{"formula": "clean Si(001)-(2×1)", "case": "reaction SiH3CH3(g) → SiH2CH3* + H* (dissociative adsorption) at neighbouring atoms of two dimers in one row (bare Ge and bare Ge), 2.36 nm² supercell", "xc": "HSE06-D3(BJ)//r2SCAN+rVV10", "remark": "not checked against measurements", "adsorption energy prior to reaction, negative for binding [eV]": -0.61}
{"formula": "Si(100)-(2×1), with one NH2 and one H on each dimer, and every NH2 on the same side of the row", "case": "reaction N-H* + SiH(NMe2)3 → N-SiH(NMe2)2* + HNMe2 (first ligand exchange), 1.18 nm² cell", "xc": "HSE06-D3(BJ)//r2SCAN+rVV10", "remark": "not checked against measurements", "adsorption energy prior to reaction (negative values indicate binding) [eV]": -0.68, "reaction energy after byproduct desorption, relative to the separated reactants [eV]": -0.55, "reaction energy at the best site found, after byproduct desorption and relative to the separated reactants [eV]": -0.59, "ΔE_rxn from separated reactants to products still adsorbed on the surface [eV]": -0.86, "energy of desorption of the volatile reaction product [eV]": 0.31}